{"compound": "bare Cu(111) surface", "system": "ordered monolayer of the phosphonic acid C2H7O3P (R-PO(OH)2 → RPO3H* + ½ H2, R = ethyl)", "method": "optB88-vdW on rev-vdW-DF2 geometries", "remark": "not checked against measurements; a small difference, which magnifies errors", "reaction energy per added molecule (on going from 3.64 to 4.55 per nm², negative if favourable) [eV]": -2.0, "reaction energy per added molecule (on going from 4.55 to 5.21 per nm², negative if favourable) [eV]": -0.8}
{"compound": "the gas-phase dissociative electron attachment e⁻ + NbF5 → NbF4 + F⁻", "method": "PBE0-D3(BJ)//ωB97X-D3(BJ)", "remark": "not checked against measurements", "thermochemical threshold energy at 0 K [eV]": 1.96}
{"compound": "(101)-oriented α-cristobalite SiO2 with 4.9 × 10¹⁴ surface Si-CH3 groups/cm²", "system": "F atom (bonded to C of the surface) of reacted ClF3 (split into ClF (with no bond to the surface), CH3F (with CH3 from the slab, with no bond to the surface) and F (on Si)), adsorbed at a surface density of 0.61 × 10¹⁴ per cm²", "method": "PBEsol ΔSCF on r2SCAN+rVV10 geometries", "remark": "not checked against measurements; other products may be lower", "core-level F 1s binding-energy shift (relative to F bonded to Cl in gaseous ClF3, the mean over its unlike such atoms) [eV]": -1.69}
{"compound": "an isolated pair of neutral Li and Bi atoms", "system": "lowest electronic state found, classical scattering by the repulsive part of the potential, by centre-of-mass energy", "method": "scalar-relativistic r2SCAN", "remark": "not checked against measurements", "momentum-transfer cross section (at 100 eV) [Å²]": 2.50, "momentum-transfer cross section (at 300 eV) [Å²]": 1.34, "momentum-transfer cross section (at 1000 eV) [Å²]": 0.584, "momentum-transfer cross section (at 3000 eV) [Å²]": 0.244}
{"compound": "SiClOH on the Mo/Si-terminated (110) surface of tetragonal MoSi2", "method": "RPBE//rev-vdW-DF2", "remark": "the same calculation in rev-vdW-DF2 missed its lab check", "formation energy (against H2O(g), SiH4(g), HCl(g) and H2(g)) [eV]": -1.81}
{"compound": "fluorinated α-phase Al2O3(0001) with 10.2 F per square nanometre", "system": "ligand transfer F* + Hacac → acac* + HF, which hands acac to a top Al atom (originally bonded to 2 O and 2 F), 1.37 nm² supercell", "method": "rev-vdW-DF2//r2SCAN+rVV10", "remark": "not checked against measurements; the starting site has a lower form", "adsorption energy before reaction (negative if bound) [eV]": -1.59, "reaction energy (from the separated reactants to the separated products) [eV]": -1.05, "reaction energy (from the separated reactants to the adsorbed products, before desorption) [eV]": -1.47, "desorption energy of the gaseous product [eV]": 0.42}
{"compound": "N_O in amorphous In-Zn oxide (In:Zn = 1:3)", "system": "O site, d(O–Zn) = 1.96, 1.96, 1.99 Å and d(O–In) = 2.18 Å in the defect-free cell", "method": "DFT (r2SCAN)", "remark": "a learned potential made the glass; not checked against measurements, and a related check on crystals missed; one site in one model; may include the glass's own relaxation; in a larger cell the conduction band may take its electrons", "transition level above valence band (+1/-1) [eV]": 0.42}
{"compound": "gas-phase ion-pair formation e⁻ + AlCl2(dmp) → AlCl(dmp)⁺ + Cl⁻ + e⁻", "system": "dmp: 3-dimethylaminopropyl", "method": "ωB97M-V//ωB97X-D3(BJ)", "remark": "not checked against measurements", "thermochemical threshold energy at 0 K [eV]": 7.08}
{"compound": "gaseous Ru(Me-amd)(CO)⁺", "system": "triplet, cation of: carbonyl(N,N'-dimethylacetamidinato)ruthenium", "method": "ωB97X-D3(BJ)", "shortest Ru-N distance (center to ligand) [Å]": 1.889, "longest Ru-N distance (center to ligand) [Å]": 2.100, "Ru-C distance (center to ligand) [Å]": 1.937, "smallest C-Ru-N angle [degrees]": 101, "largest C-Ru-N angle [degrees]": 167, "N-Ru-N angle [degrees]": 65}
{"compound": "Sc2O3 with an amorphous structure", "system": "reaction Sc-O + H2O → Sc-OH + H-O of one molecule with one Sc-O bond, at one 2.11 Å bond picked for a low transition state and for a low product, with the attacked Sc bonded to 6 O, and the leaving O to 4 Sc at angles of 101°, 104° and 113° to the bond, in the product", "method": "r2SCAN+rVV10", "remark": "a learned potential made the glass; other bonds change too; the attacked bond doesn't fully break", "distance from the attacked Sc to the leaving O [Å]": 2.23, "distance from the attacked Sc to the molecule's O [Å]": 2.12, "distance from the molecule's O to the transferred H [Å]": 3.21, "distance from the leaving O to the transferred H [Å]": 1.04}
{"compound": "Al2O3 film on the Al0.25Ga0.75N(0001) substrate", "system": "O vacancy with added 2 F (charge 0; 1.2 Å into the amorphous Al2O3 from the interface at the N face (000-1) of Al0.25Ga0.75N; nearest its centre are F at 1.0 Å, F at 1.2 Å and Al at 1.7 Å) in a stack", "method": "PBEsol on HSE06 geometries", "remark": "atoms' shifts narrowly missed their lab check; one small model of the interface; the glass has partly ordered", "initial-state N 1s binding-energy shift caused by the defect (one atom 2.8 Å from the defect's centre) [eV]": 0.17, "initial-state O 1s binding-energy shift caused by the defect (one atom 2.9 Å from the defect's centre) [eV]": -0.08, "initial-state O 1s binding-energy shift caused by the defect (one atom 3.1 Å from the defect's centre) [eV]": -0.56, "initial-state Ga 2p binding-energy shift caused by the defect (one atom 3.1 Å from the defect's centre) [eV]": 0.00, "initial-state N 1s binding-energy shift caused by the defect (one atom 3.1 Å from the defect's centre) [eV]": 0.22, "initial-state O 1s binding-energy shift caused by the defect (one atom 3.2 Å from the defect's centre) [eV]": -0.50}
{"compound": "ferroelectric orthorhombic hafnium oxide", "system": "defect pair of a hydrogen interstitial defect and a nitrogen dopant on an oxygen site (H(i)–N(O)), charge -2, at a 4-fold site of O, C1 symmetry, local vibrational mode: the highest of 3", "method": "PBEsol at r2SCAN's lattice", "harmonic wavenumber [cm-1]": 1493}